hafnium silicate in I4$_{1}$/amd, substitutional Mg on the Si site (Mg$_{Si}$), chemical potentials referenced to the elemental phases; r2SCAN with HSE06 band edges (remark: not converged with the cell's size; not checked against measurements); formation energy for E$_{F}$ in the middle of the band gap: 3.26 eV; thermodynamically stable charge state at E$_{F}$ = E$_{VBM}$ + E$_{g}$/2: -2 e
tungsten(VI) oxide in P2$_{1}$/c, substitutional Ru on the W site (Ru$_{W}$); HSE06 (remark: less sure for a partly filled d or f shell; a lower state may be missing; a charge may not be stable; the host's gap is unsure); (-3/-2) triple acceptor level below the conduction band: 0.37 eV
clean Ge(100)-p(2×2) surface with asymmetric dimers, C atom (in C6H14N; bonded to 3 H and C; one of 4 alike) of the adsorbed product of the step SiH3(NiPr2) → SiH3* + NiPr2*, 0.78 nm⁻² coverage; PBEsol ΔSCF on r2SCAN+rVV10 geometries (remark: not checked against measurements; the product may have lower forms); C 1s core-level shift with respect to C bound to 3 H and another C in gaseous SiH$_{3}$(NiPr$_{2}$): -1.16 eV
cubic SrTiO$_{3}$ (Pm-3m) doped with Sb on 12.5% of the Ti sites (2.1×10²¹ cm⁻³), non-SOC calculation, ordered array of neutral impurities, host at its undoped r2SCAN lattice constants; HSE06 on r2SCAN geometries (remark: not checked against measurements; forms that distort the whole host were lower); doping-induced shift of the lowest level of the split conduction band edge: 0.104 eV; spectral weight of the lowest CBM-derived level: 69 %; shift with doping of the next-to-lowest level of the split conduction band minimum (CBM): 0.606 eV; spectral weight of the second-lowest level of the split conduction band edge: 23 %
atomic F adsorbed on Ru/Si-terminated CsCl-type RuSi(110) precovered with 14.4 Si per nm², cell cross-section 0.97 nm^2; RPBE//rev-vdW-DF2 (remark: the same calculation in rev-vdW-DF2 missed its lab check on clean surfaces; the surface itself rearranges); E$_{ad}$ (negative = bound): -4.94 eV; ΔE$_{ads}$ relative to the clean surface (positive = weaker adsorption): -0.63 eV
sapphire (aluminum oxide), pair made of substitutional Y on the Al site and the O self-interstitial (Y$_{Al}$–O$_{i}$), charge 0, C1 symmetry, local vibrational mode: the 2nd highest of 2, mainly a stretch of Al-O; HSE06 at r2SCAN's lattice (remark: its lab check passed, but had no case like this; may lie within the host's longitudinal optical band); harmonic wavenumber: 909 cm⁻¹
amorphous indium zinc oxide with an atomic In:Zn ratio of 1:5, O atom (bonded to 1 In and 3 Zn; 3.66 Å from the defect) at an O vacancy with one H 3.5 Å away (charge -1; as H on metal; the missing O was bonded to 1 In and 3 Zn; the metals nearest to the vacant site are In at 1.6 Å, Zn at 1.9 Å, Zn at 2.6 Å, Zn at 2.6 Å and Zn at 3.0 Å); HSE06 on r2SCAN geometries (remark: such values missed their lab check; a learned potential made the glass; metals trap two of the electrons, and in HSE06 such forms are almost never as stable as charge +1; includes a lasting rearrangement of the glass); ¹⁷O quadrupole coupling constant (C_Q): 3.32 MHz
Si0.5Ge0.5(100)-(2×1), with one Cl on each dimer atom, one impact of a neutral 50 eV Ar atom, incident along the normal, aimed at a point 0.1 Å from the highest atom, which is Cl, on a line that passes 0.10 Å from Cl 2.0 Å above the top and 0.75 Å from Ge at the top, slab at 0 K, depths below the host's highest atom, negative above it; r2SCAN molecular dynamics (remark: one trajectory, not a mean); instantaneous slab kinetic energy (t = 603 fs): 7.68 eV
Si-N bond scission by aqueous H$_{3}$PO$_{4}$ in SiF$_{3}$-N(SiH$_{3}$)$_{2}$ (a model cluster for Si3N4), no added explicit water, 1 mol L⁻¹ etchant, associative reaction path; PBE0-D3(BJ)/SMD//B3LYP-D4 (remark: this method missed its lab check; the change with temperature is unreliable; ωB97M-V's Si-N barriers are far below those from measured etch rates); log10(k$_{Eyring}$/s⁻¹) per bond at 80 °C with 1 mol/L etchant: 5.8; log10(k$_{Eyring}$/s⁻¹) per bond at 160 °C with 1 mol/L etchant: 5.4
sinoite (disilicon dinitride oxide), substitutional Bi on the Si site (Bi$_{Si}$), charge -2, spin 1/2, about C1 symmetry, nucleus: N with 2 Si at 1.67 to 1.68 Å and 1 Bi at 2.24 Å, 2.24 Å from the atom with the most spin; PBEsol on HSE06 geometries (remark: this charge is never the stable one); a$_{iso}$(¹⁴N): 8.98 MHz; dipolar hyperfine coupling T of ¹⁴N (A∥ = A$_{iso}$ + 2T): 1.61 MHz; ¹⁴N nuclear quadrupole coupling constant: -2.13 MHz; Voronoi atomic spin population ρ: 0.042 electrons
tantalum carbide in Fm-3m, vacancy-mediated migration of Cd, substituting for Ta, as a complex with a vacant Ta site; r2SCAN (remark: not checked against measurements; an upper bound; activation energies built on it missed their lab check); barrier to long-range 3D migration: 5.15 eV; E$_{saddle}$,max (solute hops) − E$_{min}$ (solute–vacancy pair): 1.32 eV
atomic N adsorbed on fluorinated anatase TiO2(001), with 4.7 terminal F per nm², coverage 0.78 per nm²; r2SCAN+rVV10 (remark: not checked against measurements; the real surface's reconstruction is left out; a bond of the surface opens); energy of adsorption, negative when adsorption is favorable: -1.83 eV; adsorption energy relative to ½ N$_{2}$: 2.97 eV
amorphous indium gallium oxide with an atomic In:Ga ratio of 1:2, O atom (bonded to 3 Ga; 2.96 Å from the defect) at interstitial H (charge -1; as a hydroxyl; nearest metals Ga at 2.4 Å, In at 2.8 Å, Ga at 2.9 Å, Ga at 3.1 Å and Ga at 3.4 Å); LAK on r2SCAN geometries (remark: such values missed their lab check; a learned potential made the glass; metals trap two of the electrons, and in HSE06 such forms are almost never as stable as charge +1); ¹⁷O quadrupole coupling constant (C_Q): 5.53 MHz
4H-silicon carbide in P6$_{3}$mc, pair made of substitutional P on the C site and substitutional Sc on the Si site (P$_{C}$–Sc$_{Si}$), 4H polytype, charge +1, spin 1/2, on the quasi-cubic site of C and the quasi-cubic site of Si, about Cs symmetry, nucleus: Si with 4 C at 1.86 to 1.88 Å, 1.86 Å from the atom with the most spin, mean of 2 alike; HSE06; Voronoi atomic spin population ρ: 0.000 electrons; N$_{s}$↑ − N$_{s}$↓ in the atom's PAW sphere: -0.003 electrons; p-orbital spin population in the atom's PAW sphere: -0.007 electrons; N$_{d}$↑ − N$_{d}$↓ in the atom's PAW sphere: 0.009 electrons
ZB indium phosphide, P antisite on the In site (P$_{In}$), charge +1, spin 1/2, about C3v symmetry, nucleus: P with 3 In at 2.56 to 2.57 Å and 1 P at 2.61 Å, with the most spin; PBEsol on HSE06 geometries (remark: its structure isn't quite that of the measured centre); Voronoi atomic spin population ρ: 0.282 electrons
InGaZnO4 in P2/m, Li on Zn's site next to N on O's site, with its cations ordered, on the O site with 2 Ga + 2 Zn neighbours at a mean 1.99 Å, net spin 1 μB at charge +3 and 2 μB at charge +2, in a metastable form at charge +2; r2SCAN (remark: one charge is never the lowest (negative U); from an extrapolated curve; such barriers missed their lab check, and real ones can be far lower); classical barrier for electron capture at charge state +3 (configuration-coordinate diagram): 0.11 eV; nonradiative electron capture barrier in the Marcus approximation, charge state +3 before capture: 0.13 eV; classical hole capture barrier at charge +2 from the configuration coordinate diagram: 0.00 eV; Marcus barrier for hole capture in charge state +2: 0.02 eV